Ir4MgY2Ge3 in P-4m2, #115 by r²SCAN → L* value 75, CIELAB a* -2, b* value -1, C*_ab 2
La3MgAg4 in P4/mmm by r²SCAN → L* value 82, CIELAB a* 0.00, b* value 7, C*_ab 7